Calculated properties

When a Ga atom (bonded to 5 O; 3.92 Å from the defect) at an O vacancy with one H 2.9 Å away (charge -1; as H on metal; the missing O was bonded to 2 In and 2 Ga; the metals nearest to the vacant site are Zn at 0.9 Å, In at 2.2 Å, In at 2.4 Å, Ga at 2.6 Å and Zn at 3.4 Å) in a-In–Ga–Zn–O with cation ratio In:Ga:Zn = 2:3:1 is calculated with LAK on r2SCAN geometries (remark: such values missed their lab check; a learned potential made the glass; metals trap two of the electrons, and in HSE06 such forms are almost never as stable as charge +1), the quadrupole coupling C_Q of ⁷¹Ga is 15.4 MHz.
We ran LAK on r2SCAN geometries on a Ga atom (bonded to 5 O; 3.81 Å from the defect) at interstitial H (charge -1; as a hydroxyl; nearest metals Ga at 2.4 Å, Ga at 2.6 Å, In at 2.7 Å, Ga at 2.9 Å and In at 2.9 Å) in amorphous In-Ga-O with In:Ga = 1:2 (remark: such values missed their lab check; a learned potential made the glass; metals trap two of the electrons, and in HSE06 such forms are almost never as stable as charge +1; includes a lasting rearrangement of the glass) and found that its quadrupole coupling C_Q of ⁷¹Ga is 11.7 MHz.
We ran r²SCAN on a Ga atom (bonded to 4 O; 3.13 Å from the defect) at an O vacancy with one H 2.1 Å away (charge -1; as H on metal; the missing O was bonded to 3 Ga; the metals nearest to the vacant site are Ga at 1.4 Å, Ga at 1.6 Å, Ga at 2.2 Å, Ga at 3.2 Å and Ga at 3.6 Å) in non-crystalline Ga2O3 (remark: such values missed their lab check; a learned potential made the glass; metals trap two of the electrons) and found that its quadrupole coupling C_Q of ⁷¹Ga is 30.1 MHz and its field-gradient asymmetry η is 0.28.
We ran HSE06 on r2SCAN geometries on a Ga atom (bonded to 4 O; 2.23 Å from the defect) at interstitial H (charge +1; as a hydroxyl; nearest metals Ga at 2.2 Å, Ga at 2.4 Å, Ga at 2.6 Å, Ga at 3.1 Å and Zn at 3.3 Å) in amorphous Ga-Zn-O with Ga:Zn = 2:1 (remark: such values missed their lab check; a learned potential made the glass) and found that its quadrupole coupling C_Q of ⁷¹Ga is -11.6 MHz.